Computed values

amorphous InGaZnO4 with 6.9 OH per nm², surface Ga atom (bonded to 5 O; 4.4 Å below the adsorbate-free surface's top heavy atom) beside intact adsorbed BCl3, coverage 0.86 per nm² | r2SCAN+rVV10 (remark: one small patch, and a learned potential made the glass; the surface is metastable, as it has a lower form; a bond of the surface opens) | shortest bond length Ga-O 1.86 Å | longest bond length Ga-O 2.01 Å